Computed values

the reaction RhCl2* → RhCl* + Cl* on Rh(211) precovered with 3.7 P per nm², 1.07 nm² cell / rev-vdW-DF2 / r(Rh···Cl) of the scissile bond in the transition structure: 3.15 Å / modulus of the imaginary harmonic frequency of the transition structure on a rigid slab: 35 cm^-1 / Bader charge on the adsorbate in the transition state (net): -0.62 e / change in forward activation energy on including zero-point energy: -0.01 eV
1L-WSe2, one impact of a neutral 25 eV Ar atom, incident along the normal, aimed at a point 0.1 Å from the highest W atom, on a line that passes 1.84 Å from Se at the top and 1.87 Å from Se at the top, slab at 0 K / r2SCAN molecular dynamics (remark: one trajectory, not a mean) / largest depth attained by Ar along the inward normal from the uppermost host atom (negative above it): -0.18 Å / minimum projectile–Se separation during the impact: 2.03 Å / minimum projectile–W separation during the impact: 1.91 Å / maximum E_recoil over all Se atoms of the slab: 2.83 eV / maximum E_recoil over all W atoms of the slab: 2.29 eV
ordered Hf0.5Zr0.5O2 (Pc), substitutional Mn impurity at the Hf site, polar orthorhombic phase, Hf and Zr in alternate (001) planes, charge 0, spin 3/2, about C1 symmetry, nucleus: Zr with 7 O at 2.03 to 2.31 Å, 3.38 Å from the atom with the most spin / DFT-HSE06 (remark: hardly checked against measurements for such a metal; the isotropic part is numerically unsure by about 3 MHz; the isotropic part lacks core polarization) / ⁹¹Zr hyperfine interaction tensor eigenvalue closest to zero: -2.34 MHz / zirconium-91 principal hyperfine coupling (intermediate in magnitude): -2.53 MHz / A(⁹¹Zr) principal value (largest in magnitude): -3.59 MHz
an O vacancy with 2 N in place of 2 O beside it near the interface of amorphous Al2O3 on amorphous SiO2, 0.6 Å into the amorphous Al2O3 from interface 1 / DFT-HSE06 (remark: one site in one model; includes a wider rearrangement of the stack; not checked against measurements) / reaction energy for passivation with N2 and O2 molecules as sources and sinks of atoms (negative if exothermic), EF at mid-gap of amorphous Al2O3: 6.66 eV
bilayer of MoSiGeN4 (N-Ge-N-Mo-N-Si-N from the bottom) on WSi2N4 in AbBcBbA BaAcAaB stacking, sites labeled bottom to top, uppercase for anions and lowercase for cations, strained to the same lattice parameter / HSE06 on r2SCAN+rVV10 geometries (remark: not checked against measurements) / E_VBM(Γ) − E_vac (top side): -4.809 eV / layer 1 contribution to the VBM (layers counted from the bottom): 99 % / layer 2 contribution to the VBM (layers counted from the bottom): 1 % / CB edge position (K point) vs. top vacuum level: -3.635 eV / contribution of layer 1 from the bottom to the conduction band minimum: 0.00 % / contribution of layer 2 from the bottom to the conduction band minimum: 100 %
protolytic elimination of HF from WOFI3 + HI to form WOI4 in the gas phase / r2SCAN-D4//ωB97X-D3(BJ) (remark: the same calculation in ωB97M-V missed its lab check on transition metals' reaction enthalpies) / reaction enthalpy ΔHr (298 K): 35.7 kJ/mol
w-AlN, Mg–Mg defect pair (Mg_{Al}–Mg_{Al}), charge -1, spin 1/2, about Cs symmetry, nucleus: Mg with 4 N at 1.99 to 2.14 Å, part of the defect, 2.14 Å from the atom with the most spin / DFT-HSE06 / ²⁵Mg nuclear quadrupole coupling constant: 16.7 MHz / quadrupole asymmetry parameter: 0.20 / ∫(ρ↑ − ρ↓) dV over the atom's Voronoi cell: 0.021 electrons / site-projected net spin of s character (PAW sphere): -0.002 electrons / p-projected spin magnetization within the atom's PAW sphere: 0.006 electrons / atomic d spin population ρd (PAW sphere): 0.005 electrons
amorphous ternary oxide containing indium and zinc in a mole ratio of 1 to 3, O atom (bonded to 2 In and 2 Zn; 3.14 Å from the defect) at an O vacancy (charge +2; the missing O was bonded to 1 In and 3 Zn; nearest metals Zn at 2.3 Å, In at 2.3 Å, Zn at 2.6 Å, Zn at 2.7 Å and Zn at 2.7 Å) / LAK on r2SCAN geometries (remark: such values missed their lab check; a learned potential made the glass; the sign means little, as η is near 1) / C_Q(¹⁷O): 0.90 MHz
clean (110)-oriented GaP surface, reaction As2(g) → As2* (adsorption of a growth species), periodic cell with a 1.25 nm² cross section / r2SCAN+rVV10 / shortest bond from the adsorbed As to the surface's P: 2.37 Å / shortest bond from the adsorbed As to the surface's Ga: 2.48 Å
reaction W((CH3)3CN)2(N(CH3)2)2(g) → W(s) + 2 CH3C(CH2)CH3(g) + 2 C2H2(g) + 5 H2(g) + 2 N2(g) / rev-vdW-DF2 (remark: this method missed its lab check, putting depositions too far uphill) / electronic energy of reaction: 8.86 eV / ΔG at 200 °C with each gas at 1 bar: 0.61 eV / ΔG at 300 °C with each gas at 1 bar: -0.80 eV / ΔG at 400 °C with each gas at 1 bar: -2.22 eV
polar orthorhombic (Pca21) Hf0.5Zr0.5O2 with N on 3.12% of the anion sites and compensating vacancies on 1.56% of the O sites, (111) film at -2% biaxial strain, one quasi-random Hf16Zr16O61N2 cell, uniform polarization reversal with oxygen crossing the cation planes, through Pbcm / DFT (LDA) (remark: not checked against measurements) / ferroelectric switching barrier: 152.7 meV per formula unit / relative energy of the reversed state (initial state = 0, dopants not redistributed): 20.9 meV per formula unit / ferroelectric polarization Ps along c, half of the total reversal 2P_s: 66.4 μC/cm²
layered hexagonal (held flat) GaN with In on 8.33% of the cation sites, clamped to the wurtzite phase's (0001) plane at -3% biaxial strain, one quasi-random Ga44In4N48 cell / HSE06 on r2SCAN+rVV10 geometries (remark: not checked against measurements) / energy above the wurtzite film: 663.9 meV per formula unit
monoclinic ZrO2 (P21/c), C on O's site next to Nb on Zr's site, charge +3, at a 3-fold site of O, C1 symmetry, local vibrational mode: the only one / DFT-r2SCAN (remark: its lab check passed, but had no case like this) / Δω_harm (¹²C→¹³C at defect C): -26.8 cm^-1
α-AlF3(01-12) at the hexacoordinated surface site, ligand transfer F* + SiCl(CH3)3 → Cl* + SiF(CH3)3, which hands Cl to a top Al atom (originally bonded to 6 F), lateral cell area of 1.92 nm² / rev-vdW-DF2//r2SCAN+rVV10 (remark: r2SCAN+rVV10 missed its lab check on barriers; a higher saddle may lie on the way; a lower path may exist; the barrier may be largely the molecule's release from another site) / barrier height measured from the adsorbed state: 1.86 eV / ETS − E_separated reactants: 0.89 eV / reverse reaction barrier with the products still adsorbed: 1.41 eV
low-cristobalite SiO2(101) (single-silanol coverage: 4.9 nm⁻²), band of the antisymmetric N-H stretch of NH2 bonded to Hf (one mode per cell) at the reacting site after the step O-HfBr3* + NH3 → O-HfBr2(NH2)* + HBr (earlier: HfBr4 binds at O-H and loses Br as HBr), lateral cell size 1.6 nm² / HSE06-D3(BJ) (remark: not checked against measurements; the product may have lower forms) / out-of-plane IR intensity per cell: 9.3 km/mol
beta-Si3N4, Ge–Ge defect pair (Ge_{Si}–Ge_{Si}), charge -1, spin 1/2, about C1 symmetry, nucleus: Si with 4 N at 1.70 to 1.75 Å, 3.15 Å from the atom with the most spin / DFT-HSE06 (remark: this charge is never the stable one; the isotropic part lacks core polarization) / ²⁹Si isotropic hyperfine coupling constant: -20.2 MHz / b(²⁹Si) (A∥ = a + 2b): -1.09 MHz
reaction Al(CH3CH(CH2)CH3)3I* + Cu* → Al(CH3CH(CH2)CH3)2I* + Cu(CH3CH(CH2)CH3)* on Al/Cu-terminated η2-CuAl(001) (axes b < c < a) / rev-vdW-DF2 (remark: this method missed its lab check; DFT didn't follow the whole path) / activation energy relative to the separately adsorbed reactants: 0.43 eV
corundum (Al2O3), Hf–C defect pair (Hf_{Al}–C_{Al}), charge +1, spin 1/2, about C3 symmetry, nucleus: O with 4 Al at 1.84 to 2.00 Å, 3.86 Å from the atom with the most spin, mean of 3 alike / r2SCAN on HSE06 geometries (remark: this charge is never the stable one; in a test radical the isotropic part was over 25% off the all-electron value) / Fermi contact hyperfine coupling a_iso of ¹⁷O: -6.96 MHz / electron–nuclear dipolar coupling constant T for ¹⁷O (A∥ = A_iso + 2T): -0.83 MHz
C on Si's site with added H near the interface of nitrided SiO2 on the polar faces of 4H-SiC, 0.7 Å deep on the 4H-SiC side of interface 1, nitrided SiO2/Si-face 4H-SiC(0001) / TASK (remark: one site in one model; shallow levels aren't counted; the passivant doesn't stay bonded at the defect) / favored charge state with the Fermi energy at the 4H-SiC VBM: 1 e / stable charge state at the CBM of 4H-SiC: -1 e
additional F atom in a-Ta50C25N25, averaged over structural models / r2SCAN on a learned potential's geometries (remark: a learned potential made the glass; too high, as those sites weren't relaxed in DFT) / median ΔE of the other sites relative to the lowest-energy site: 2.62 eV
hydroxylated (-111) surface of monoclinic HfO2, with 2.3 terminal and 2.3 bridging OH per nm², after 4.6 OH per nm² have been exchanged for F, one impact of a neutral 25 eV Ar atom, at normal incidence onto a 0 K slab, aimed 0.1 Å from the highest Hf, flight line 1.88 Å from F (height 0.6 Å above the top) and 0.10 Å from Hf (depth 0.4 Å below the top) / r2SCAN molecular dynamics (remark: the total energy wasn't well conserved; one trajectory, not a mean) / kinetic energy of the retained atoms at the end of the 391 fs run: 4.62 eV / increase in potential energy at the end of the 391 fs run: 6.20 eV / energy dissipated by the damping representing the surrounding solid by the end of the 391 fs run: 3.91 eV
bare tetragonal SrTiO3(001), SrO-ended, etch step CF4(g) → CF3 (on 1 O and 1 Sr) + F (on 4 Sr and 1 Ti), with the surface's Ti-O, Sr-O and Sr-O parted (CF4 breaking its C-F bond), 1.21 nm² cell / ωB97M-V//r2SCAN+rVV10 (remark: not checked against measurements) / barrier height measured from the adsorbed state: 1.70 eV / ETS − E_separated reactants: 1.42 eV / transition-state energy relative to the final state, ETS − EFS: 4.77 eV / max_(i<j) (Ej − Ei) along the reaction path: 1.70 eV
In-Ga-Zn oxide (amorphous, 2:1:3 metal atomic ratio), O atom (bonded to 1 In, 1 Ga and 1 Zn; 3.72 Å from the defect) at an O vacancy holding one H (charge -1; as H on metal; the missing O was bonded to 2 In and 1 Ga; nearest metals Ga at 2.0 Å, In at 2.4 Å, In at 2.4 Å, Zn at 3.1 Å and Ga at 3.1 Å) / DFT-r2SCAN (remark: such values missed their lab check; a learned potential made the glass; it may ionize in a larger cell; metals trap two of the electrons, and in HSE06 such forms are almost never as stable as charge +1; includes a lasting rearrangement of the glass) / C_Q(¹⁷O): 4.59 MHz / η (EFG): 0.13
glassy InGaZnO4, O atom (neighbours Ga at 1.87 Å (which has 5 O), In at 1.99 Å (5 O), In at 2.17 Å (6 O); 2.56 Å from the defect) at an O vacancy (charge +2; the missing O was bonded to 2 In and 2 Ga; nearest metals In at 2.2 Å, Ga at 2.3 Å, Ga at 2.4 Å, In at 2.7 Å and Ga at 3.3 Å) / LAK ΔSCF on r2SCAN geometries (remark: not checked against measurements; a learned potential made the glass; without the cell's charged background, about 0.2 eV higher per unit of positive charge) / O 1s core-level shift (CLS) from the mean O binding energy in the pristine film: -0.23 eV